Computed values

crystal	space group	functional	calculated bandgap energy [eV]
Pt5Ga2Al	Pbam	r²SCAN	0.00
RbSrI3	Cmcm, No. 63	r²SCAN	4.34